Calculated properties

Compound; Space group; Theory; Total magnetic moment per atom [μB per atom]
K4 O12 Pb1 Pu3; R3̄, rhombohedral; r²SCAN+U; 0.00
La2GdO3; P-3m1; r2SCAN; 0.00
Li2PuPd2P2; R-3m; r2SCAN; 0.69
Mo1 Ta1 V2; P4/mmm, tetragonal; r2SCAN; 0.00
MnRh6Ga; P4/mmm; r2SCAN; 0.00
CsCaUBr6; P-31c; r²SCAN+U; 0.33
La2 Pd1 Sr1; Cmcm, orthorhombic; r2SCAN; 0.20
Na4 Sc3 Te8 V1; R3̄m, rhombohedral; r²SCAN+rVV10; 0.13
FrCo(SO4)2; P-1; r²SCAN+U; 0.00
Au4 Pd5 V1; P4/mmm, tetragonal; r2SCAN; 0.00
MnRuSi; Pnma; r2SCAN; 0.00
O3-NaTiS2; R-3m; r2SCAN; 0.00
half-Heusler GdPdBi; -; r²SCAN+rVV10; 0.00
F6 K1 Tc1; P312, trigonal; r2SCAN; 0.25
Si1 Y2; C2/m, monoclinic; r2SCAN; 0.00
Fe1 Pt2 Rh1; Cmmm, orthorhombic; r2SCAN; 1.16